DFT results

## YIrPdSi2 (No. 119)
r2SCAN results
volume: 16.6 Å³/atom

## Sr3Mn2N4 (No. 52)
r2SCAN results
energy of formation: -0.84 eV/atom

## Ti3VS6 (No. 163)
r2SCAN results
net moment: 0.00 μB/atom

## Cd5(BO3)3Cl (No. 8)
r2SCAN results
hole mass (at 11° from the normal to the bc plane): 2.8 m_e
hole mass (along b): 15 m_e
hole mass (at 11° from c): 17 m_e

## LaYMgIn (No. 216)
r2SCAN results
mean Bader basin volume (La): 27.9 Å³
mean Bader basin volume (Y): 21.2 Å³
mean Bader basin volume (Mg): 24.0 Å³
mean Bader basin volume (In): 42.2 Å³

## TaNbNi (No. 46)
r2SCAN results
shear modulus: 81.3 GPa
Young's modulus: 217 GPa
Poisson ratio: 0.33
density: 11.9 g/cm³
hydrostatic bulk modulus: 217 GPa
universal anisotropy index: 0.22

## Tl4Cd3F10 (No. 139)
HSE06 results
theoretical band gap: 5.01 eV

## ScMn2SiC (No. 63)
r2SCAN results
electrons per atom (filled shells, Sc 3d): 1.8
band centre from the Fermi level (filled shells, Sc 3d): -2.59 eV
electrons per atom (filled shells, Mn 3d): 5.9
band centre from the Fermi level (filled shells, Mn 3d): -2.40 eV
electrons per atom (filled shells, Si 3p): 3.1
band centre from the Fermi level (filled shells, Si 3p): -3.64 eV